{"formula": "BiSn2Ni3Cu", "sg": "Cm", "xc": "DFT (LDA)", "near-Fermi-level density of states (DOS, window half-width ≈ 0.2 eV) [states/eV per atom]": 0.509}
{"formula": "face-centered cubic Pt", "case": "8 GPa", "xc": "rev-vdW-DF2", "near-Fermi-level density of states (DOS, window half-width ≈ 0.2 eV) [states/eV per atom]": 1.782, "⟨v_F⟩ [10⁵ m/s]": 4.302}
{"formula": "K", "sg": "Im-3m", "xc": "DFT (r2SCAN)", "near-Fermi-level density of states (DOS, window half-width ≈ 0.2 eV) [states/eV per atom]": 0.702, "⟨v_F⟩ [10⁵ m/s]": 8.991, "direction-averaged ω_p [eV]": 4.251, "(ρλ)_avg over directions [10⁻¹⁶ Ω m²]": 22.85, "measured": "plasma energy = 3.9 eV"}
{"formula": "bcc In", "xc": "DFT (r2SCAN)", "near-Fermi-level density of states (DOS, window half-width ≈ 0.2 eV) [states/eV per atom]": 0.444, "⟨v_F⟩ [10⁵ m/s]": 15.94}
{"formula": "NbC", "sg": "P-6m2", "case": "in the unit cell of NbN", "xc": "DFT-PBE", "near-Fermi-level density of states (DOS, window half-width ≈ 0.2 eV) [states/eV per atom]": 0.743, "⟨v_F⟩ [10⁵ m/s]": 3.987, "polycrystalline shear modulus in the Voigt-Reuss-Hill approximation [GPa]": 123.3, "VRH-averaged elastic modulus E [GPa]": 330.0, "C11 [GPa]": 563.5, "C12 [GPa]": 239.3, "measured": "unstrained NbC (B1, Fm-3m): shear modulus = 188 GPa (300 K); unstrained NbC (Fm-3m): Young's modulus = 580 GPa"}
{"formula": "hcp Sc", "sg": "P63/mmc", "xc": "PBE+SOC", "near-Fermi-level density of states (DOS, window half-width ≈ 0.2 eV) [states/eV per atom]": 1.936, "⟨v_F⟩ [10⁵ m/s]": 2.361}
{"formula": "NaLiTe2", "sg": "P63/mmc", "xc": "DFT-PBEsol", "near-Fermi-level density of states (DOS, window half-width ≈ 0.2 eV) [states/eV per atom]": 0.113}
{"formula": "Si2CGe", "sg": "R3m", "case": "+1% biaxial strain parallel to (0001), zero out-of-plane strain", "xc": "DFT (LDA)", "near-Fermi-level density of states (DOS, window half-width ≈ 0.2 eV) [states/eV per atom]": 0.187}
{"formula": "MoBi2N2O2", "sg": "P-6m2", "case": "2.5 GPa", "xc": "DFT-PBE", "near-Fermi-level density of states (DOS, window half-width ≈ 0.2 eV) [states/eV per atom]": 0.434}
{"formula": "cubic ReO3", "sg": "Pm-3m", "case": "+2% [001] uniaxial strain", "xc": "DFT (r2SCAN)", "remark": "doubtful", "near-Fermi-level density of states (DOS, window half-width ≈ 0.2 eV) [states/eV per atom]": 0.223}
{"formula": "HfTa2N3", "sg": "P-6", "case": "in the unit cell of Ta2NbN3", "xc": "SCAN", "near-Fermi-level density of states (DOS, window half-width ≈ 0.2 eV) [states/eV per atom]": 0.214}
{"formula": "VCoSe4", "sg": "Cmmm", "xc": "DFT (LDA)", "near-Fermi-level density of states (DOS, window half-width ≈ 0.2 eV) [states/eV per atom]": 0.801}